Task: estimate the r2SCAN + transition-state theory with a kT/h prefactor result for a dangling orbital on nitrogen back-bonded to one Al and two Ga atoms close to where Al2O3 meets the Al0.25Ga0.75N(0001) surface (1.1 Å into the Al0.25Ga0.75N from interface 2, the N face, (000-1), of Al0.25Ga0.75N against Al2O3, total charge 0, reaction: N-H → bare N + H on a nearby anion) (remark: one path at one site in one model; not checked against measurements).
Answer: log10 of the zero-point-corrected forward rate per second (at 125 °C) -12.5 and log10 of the zero-point-corrected forward rate per second (at 400 °C) -1.9

Task: estimate the r2SCAN + transition-state theory with a kT/h prefactor result for a Ga dangling bond with two As and one O back-bond near the Al2O3/cation-terminated In0.5Ga0.5As(001) interface (0.5 Å into the In0.5Ga0.5As from interface 2, the lower cation-terminated (001) face of In0.5Ga0.5As against Al2O3, total charge 0, reaction: Ga• + H2S → Ga-SH + H) (remark: one path at one site in one model; the released atom ends up bonded, not free; not checked against measurements).
Answer: log10 of the zero-point-corrected forward rate per second (at 125 °C) 3.4 and log10 of the zero-point-corrected forward rate per second (at 400 °C) 7.5

Q: What does HSE06 + transition-state theory with a kT/h prefactor give for a Si dangling bond (backed by three Si, a centre of the Pb family) near the interface of SiO2/Si(001) (model 2) (1.1 Å into the Si from interface 1, total charge 0, reaction: Si-H → bare Si + H in a nearby bond) (remark: one path at one site in one model; this method missed its lab check)?
A: The log10 of the zero-point-corrected forward rate per second (at 125 °C) is -20.1, the log10 of the zero-point-corrected forward rate per second (at 400 °C) is -6.4, the log10 of the zero-point-corrected reverse rate per second (at 125 °C) is 4.9 and the log10 of the zero-point-corrected reverse rate per second (at 400 °C) is 8.4.

Task: estimate the r2SCAN+rVV10 + transition-state theory with a kT/h prefactor result for an unsaturated bond on a Si atom bonded to three N atoms, close to the interface of Si3N4 on the polar faces of Al0.25Ga0.75N (1.0 Å into the amorphous Si3N4 from interface 2, the N face, (000-1), of Al0.25Ga0.75N against Si3N4, total charge 0, reaction: Si-H + HCl → Si-Cl + H2) (remark: one path at one site in one model; not checked against measurements).
Answer: log10 of the zero-point-corrected forward rate per second (at 125 °C) 5.8, log10 of the zero-point-corrected forward rate per second (at 400 °C) 8.9, log10 of the zero-point-corrected reverse rate per second (at 125 °C) 4.8 and log10 of the zero-point-corrected reverse rate per second (at 400 °C) 8.4

Q: What does r2SCAN + transition-state theory with a kT/h prefactor give for a near-interface Ge dangling bond with two Si and one Ge back-bonds at SiO2 on strain-relaxed Si0.5Ge0.5(001) (1.4 Å into the Si0.5Ge0.5 from interface 1, total charge 0, reaction: Ge-Cl + H2O → Ge-OH + HCl) (remark: one path at one site in one model; an end point may not be fully relaxed; more than one step, with one saddle converged; not checked against measurements)?
A: The log10 of the zero-point-corrected forward rate per second (at 125 °C) is 3.7 and the log10 of the zero-point-corrected forward rate per second (at 400 °C) is 7.7.

Task: estimate the HISS + transition-state theory with a kT/h prefactor result for a threefold-coordinated Si atom with one dangling bond and three Si neighbours, near the interface between HfSiO4 and Si(001) (0.6 Å into the Si from interface 1, the upper (001) face of Si against HfSiO4, total charge 0, reaction: Si-H + HF → Si-F + H2) (remark: one path at one site in one model; not checked against measurements).
Answer: log10 of the zero-point-corrected forward rate per second (at 125 °C) -5.2, log10 of the zero-point-corrected forward rate per second (at 400 °C) 2.4, log10 of the zero-point-corrected reverse rate per second (at 125 °C) -10.1 and log10 of the zero-point-corrected reverse rate per second (at 400 °C) -0.4

Task: estimate the RPBE + transition-state theory with a kT/h prefactor result for an O vacancy near the (11-20)-oriented 4H-SiC/SiO2 interface (5.0 Å into the amorphous SiO2 from interface 1, total charge 0, reaction: Si-Si + H2 → Si-H + H-Si) (remark: one path at one site in one model; not checked against measurements).
Answer: log10 of the zero-point-corrected forward rate per second (at 125 °C) -14.0, log10 of the zero-point-corrected forward rate per second (at 400 °C) -2.8, log10 of the zero-point-corrected reverse rate per second (at 125 °C) -18.0 and log10 of the zero-point-corrected reverse rate per second (at 400 °C) -5.2

Q: What does r2SCAN+rVV10 + transition-state theory with a kT/h prefactor give for an O vacancy in the near-interface region of amorphous Al2O3 on a single WSe2 layer (1.7 Å into the amorphous Al2O3 from interface 1, total charge +2, reaction: H in the O vacancy + H on a nearby anion → the vacancy + H2) (remark: one path at one site in one model; may include a change elsewhere in the stack; a higher saddle may be missing; an end point may not be fully relaxed; more than one step, with one saddle converged; the reactants have a lower arrangement; not checked against measurements)?
A: The log10 of the zero-point-corrected forward rate per second (at 125 °C) is -2.0 and the log10 of the zero-point-corrected forward rate per second (at 400 °C) is 4.3.

Task: estimate the HSE06 + transition-state theory with a kT/h prefactor result for an N dangling bond (backed by three Si) near the interface of Si3N4 on Si(111) (5.2 Å into the amorphous Si3N4 from interface 1, total charge 0, reaction: N-H → bare N + H on a nearby anion) (remark: one path at one site in one model; not checked against measurements).
Answer: log10 of the zero-point-corrected forward rate per second (at 125 °C) 4.7, log10 of the zero-point-corrected forward rate per second (at 400 °C) 8.3, log10 of the zero-point-corrected reverse rate per second (at 125 °C) 8.3 and log10 of the zero-point-corrected reverse rate per second (at 400 °C) 10.4

Q: What does HISS + transition-state theory with a kT/h prefactor give for an N DB with three Ga back bonds near the Al2O3/(0001) GaN interface (1.0 Å into the GaN from interface 2, the N face, (000-1), of GaN against Al2O3, total charge 0, reaction: N-H → bare N + H on a nearby anion) (remark: one path at one site in one model; not checked against measurements)?
A: The log10 of the zero-point-corrected forward rate per second (at 125 °C) is -6.0 and the log10 of the zero-point-corrected forward rate per second (at 400 °C) is 1.9.

Task: estimate the HISS + transition-state theory with a kT/h prefactor result for a Si dangling-bond defect (nearest neighbors: two O, one Si) near the Si0.75Ge0.25(110)/SiO2 interface with the Si0.75Ge0.25 epitaxially strained to Si (1.4 Å into the amorphous SiO2 from interface 1, total charge -1, reaction: Si-H → H in one of that atom's back bonds) (remark: one path at one site in one model; the bonds that change differ from those named; the reactants have a lower arrangement; the same calculation in HSE06 missed its lab check).
Answer: log10 of the zero-point-corrected forward rate per second (at 125 °C) 9.3 and log10 of the zero-point-corrected forward rate per second (at 400 °C) 11.0

Q: What does r2SCAN + transition-state theory with a kT/h prefactor give for O-vacancy defect near the interface of an amorphous Y2O3 film on amorphous SiO2 (1.3 Å into the amorphous Y2O3 from interface 1, total charge 0, reaction: among the atoms of the O vacancy + H2, a step that breaks Y-O, Y-H, Y-O and Y-H and forms Y-H, Y-O, Y-H and Y-H) (remark: one path at one site in one model; a more direct path may be much lower; an end point may not be fully relaxed; more than one step, with one saddle converged; not checked against measurements)?
A: The log10 of the zero-point-corrected forward rate per second (at 125 °C) is -4.4 and the log10 of the zero-point-corrected forward rate per second (at 400 °C) is 2.9.

Q: What does r2SCAN + transition-state theory with a kT/h prefactor give for Ge dangling bond back-bonded to two Ge and one O near the HfO2/Ge(001) interface (0.4 Å into the Ge from interface 2, the lower (001) face of Ge against HfO2, total charge +1, reaction: Ge-H → bare Ge + H in a nearby bond) (remark: one path at one site in one model; a route with other bond changes is lower; more than one step, with one saddle converged; a carrier stays in the bands, so the reacting atoms have another charge; not checked against measurements)?
A: The log10 of the zero-point-corrected forward rate per second (at 125 °C) is -7.3, the log10 of the zero-point-corrected forward rate per second (at 400 °C) is 1.2, the log10 of the zero-point-corrected reverse rate per second (at 125 °C) is 6.9 and the log10 of the zero-point-corrected reverse rate per second (at 400 °C) is 9.6.

Task: estimate the r2SCAN+rVV10 + transition-state theory with a kT/h prefactor result for an O vacancy near the interface of amorphous HfO2 on amorphous SiO2 (model 2) (1.2 Å into the amorphous SiO2 from interface 1, total charge 0, reaction: Si-Si + HF → Si-F + H-Si) (remark: one path at one site in one model; an end point may not be fully relaxed; may include a change elsewhere in the stack; the reactants have a lower arrangement; not checked against measurements).
Answer: log10 of the zero-point-corrected forward rate per second (at 125 °C) -5.2 and log10 of the zero-point-corrected forward rate per second (at 400 °C) 2.4

Q: What does HSE06 + transition-state theory with a kT/h prefactor give for a regular O atom near the interface of amorphous SiO2 on rutile SnO2(101) (0.8 Å into the amorphous SiO2 from interface 1, total charge +1, reaction: O-H → H on another O, sought towards the channel's middle) (remark: one path at one site in one model; a route with other bond changes is lower; not checked against measurements)?
A: The log10 of the zero-point-corrected forward rate per second (at 125 °C) is -6.8, the log10 of the zero-point-corrected forward rate per second (at 400 °C) is 1.5, the log10 of the zero-point-corrected reverse rate per second (at 125 °C) is 2.6 and the log10 of the zero-point-corrected reverse rate per second (at 400 °C) is 7.0.

Task: estimate the RPBE + transition-state theory with a kT/h prefactor result for a regular Si-O bond near the interface of HfO2 on Si(001) (0.1 Å into the Si from interface 2, the lower (001) face of Si against HfO2, total charge 0, reaction: Si-O + H2 → Si-H + H-O) (remark: one path at one site in one model; not checked against measurements).
Answer: log10 of the zero-point-corrected forward rate per second (at 125 °C) -16.2 and log10 of the zero-point-corrected forward rate per second (at 400 °C) -4.1